Calculated properties

| compound | method | remark | reaction enthalpy for bond cleavage at 298 K [kJ/mol] |
|---|---|---|---|
| gas-phase reaction GaMe2(O2CH) → GaMe2 + O2CH | CCSD(T)//PBE0-D3(BJ) | not checked against measurements; a large T1 diagnostic; the program warned about an electronic state | 504.8 |
| gas-phase reaction IrF → Ir + F | CCSD(T)//PBE0-D3(BJ) | not checked against measurements; spin-orbit coupling is treated only roughly; the program warned about an electronic state | 356.3 |
| the gas-phase reaction GeCl3(OAc) → GeCl3 + OAc | CCSD(T)//PBE0-D3(BJ) | not checked against measurements; the program warned about an electronic state | 380.4 |